Simulation summary

Ba5Sr4Ca4 in P-1, Mg dopant on a Sr site, substituted fraction x = 1/8 / DFT-PBEsol / substitution energy 0.11 eV
Co3Cu2 in Cm / DFT-PBEsol / density of states within about 0.4 eV of the Fermi level 1.018 states/eV per atom / spin polarisation near the Fermi level -61.40 % / largest spin moment on one atom 1.614 μB
stannite Cu2ZnSiTe4 / DFT-HSE06 / theoretical widest gap near the Fermi level 1.160 eV / theoretical gap between filled and empty levels 1.160 eV [measured: band gap 1.47 eV (tetragonal)]
MnCoZn2 in I4/mmm, (100) surface, 5.5 Å film / DFT-PBEsol / net moment 1.10 μB per atom
YTaN2O in Pmc2_1, (010) surface, t_film = 10.9 Å / vdW-DF-C09 (remark: doubtful: it includes the strain energy of another functional's geometry) / surface energy 1.48 J/m²
CsVS2O8 in P-3, neutral Li interstitial, 36-atom cell, from the pure elements / DFT-HSE06 (remark: doubtful: it includes the strain energy of another functional's geometry) / defect formation energy -1.39 eV
Cd2Hg2ZnS5 in Cm / DFT-r2SCAN / mean electron mass 0.11 electron masses
Co2Ag2Cu3 in C2/m / MACE-MPA-0 (machine-learned potential) / shear modulus (Hill average) 34.62 GPa / Young's modulus (Hill average) 94.39 GPa / Poisson's ratio (Hill average) 0.363 / longitudinal speed of sound in a polycrystal 4.197 km/s / transverse speed of sound in a polycrystal 1.945 km/s / elastic Debye temperature 273.3 K
MoW3 in Fm-3m / EAM (force field) / bulk modulus 292 GPa
Ga2AsSb in Pmn21 / DFT-r2SCAN / volume 25.7 Å³ per atom
ScPd6Sb in P4/mmm, As dopant on a Sb site, substituted fraction x = 1/4 / rMS-RPBEl (remark: doubtful: it includes the strain energy of another functional's geometry) / substitution energy 1.00 eV
SrMoNiP2 in I-4m2, (100) surface, t_film = 7.8 Å / DFT-HSE06 / theoretical band gap 0.00 eV
Cd2HgS3 in P3m1, (11-20) surface, 4.1 Å film / DFT-r2SCAN / surface energy 0.32 J/m²
TiNbSi in P-62m, (10-10) surface, t_film = 11.7 Å / DFT-HSE06 / work function 4.00 eV
BaCaPt2Ga2 in P-3m1 / r²SCAN+rVV10 / density of states within about 0.4 eV of the Fermi level 0.556 states/eV per atom
Co2PtNi8 in C2/m, (100) surface, t_film = 18.4 Å / DFT-PBEsol / density of states within about 0.2 eV of the Fermi level 1.308 states/eV per atom / spin polarisation near the Fermi level -73.85 % / largest spin moment on one atom 2.043 μB